tungsten telluride (WTe$_2$), atomically thin sheet | DFT-LDA | electron affinity 3.7 eV
NbHgSeS$_2$, atomically thin sheet | GGA-PBEsol | electron affinity 4.6 eV
HfSeO, atomically thin sheet | rSCAN (remark: doubtful) | electron affinity 2.4 eV
W$_2$Te$_3$S, atomically thin sheet | DFT-LDA (remark: doubtful) | electron affinity 4.2 eV
Sb$_2$STe$_2$, atomically thin sheet, -1.2% equibiaxial in-plane strain | GGA-PBE | electron affinity 4.3 eV
CdZnCl4, sheet | PBE+U | electron affinity 3.5 eV
MnCdCl$_4$, atomically thin sheet, +2% in-plane uniaxial strain perpendicular to the shortest lattice vector | r2SCAN meta-GGA | electron affinity 3.8 eV
SnSSe, sheet | revPBE | electron affinity 4.9 eV